| Crystal | Space group | Case | Method | Result |
|---|---|---|---|---|
| Mn2NiPd9Ga2 | #8 | far pair | r2SCAN meta-GGA | N(E) within ~0.4 eV of EF 0.572 states/eV per atom; spin polarization near the Fermi level -28.31 %; total magnetic moment per cell 19.25 μ_B; largest atomic spin magnetic moment 4.246 μ_B |
| CdZn2S2Se | #160 | neutral Zn vacancy (VZn) (next to 4 S), 24-atom cell, from the pure elements | DFT-LDA | ΔEf 3.48 eV |
| V5Cr3 | #123 | (110) slab, 10.2 Å film | r2SCAN meta-GGA | average nearest-neighbor distance ⟨dNN⟩ 2.435 Å; vertical distance between the film's topmost and bottommost nuclei 8.106 Å; shortest nearest-neighbor distance 2.396 Å |
| MgMn2Te4 | #141 | neutral Mn-on-Mg antisite defect (MnMg), 28-atom cell | HSE06 hybrid DFT | N(E) within ~0.4 eV of EF 0.328 states/eV per atom; spin polarization near the Fermi level 98.36 %; total magnetic moment per cell 37 μ_B; largest atomic spin magnetic moment 4.561 μ_B |